Calculated properties

r2SCAN+rVV10 predicts that Mo(100) [Im-3m] on top of BaO(100) [Fm-3m], lattice match 2 (remark: this method failed a lab check: work of separation) has a work of separation of 1.25 J/m².